Simulation summary

Task: estimate the SOGGA result for a neutral Ru-on-Nb antisite defect (RuNb) in Al1 Nb1 Ni1 Ru1 (I4̄m2) (32-atom cell).
Answer: electronic density of states near the Fermi level (within about 0.4 eV) 0.666 states/eV per atom